Density: theory against experiment

rammelsbergite (NiAs2) (Pnnm)
- calculated, DFT (LDA): 7.406 g/cm³
- calculated, r2SCAN+rVV10: 7.17 g/cm³
- calculated, DFT-PBEsol: 7.219 g/cm³
- calculated, DFT-PBE: 6.91 g/cm³
- calculated, DFT-r2SCAN: 7.1 g/cm³
- experiment: 7.1 g/cm³ (rammelsbergite, specific gravity of natural mineral, ±0.1)
- experiment: 7.091 g/cm³ (rammelsbergite, 300 K)
- experiment: 6.97 g/cm³ (rammelsbergite)
- experiment: 7.088 g/cm³ (marcasite, 298 K)

BaYb2Se4 (Pnma)
- calculated, r2SCAN+rVV10: 6.77 g/cm³
- experiment: 6.83 g/cm³ (CaFe2O4 type, pycnometric)

chlorargyrite (AgCl)
- calculated, DFT-PBEsol: 5.897 g/cm³
- calculated, DFT-HSE06: 5.4 g/cm³
- calculated, DFT (LDA): 6.2 g/cm³
- calculated, DFT-PBE: 5.403 g/cm³
- calculated, PBE0: 5.42 g/cm³
- experiment: 5.6 g/cm³ (cerargyrite)
- experiment: 5.53 g/cm³
- experiment: 5.56 g/cm³ (cerargyrite, given as specific gravity)

Nb3Cl8 (P-3m1)
- calculated, r2SCAN+rVV10: 3.87 g/cm³
- calculated, PBE+D3(BJ): 3.932 g/cm³
- experiment: 3.87 g/cm³ (hexagonal, X-ray density)